Within GGA-PBEsol, Nb substituting for Mo in W2MoSi6 [C222] (1 in 4) is found to have an energy of substitution of -0.33 eV. As substituting for P in Ga2SbP [P-4m2] (1 in 8) was studied in PET-MAD-S 1.6+D3(BJ) (machine-learned potential), where its energy of substitution equals -0.05 eV.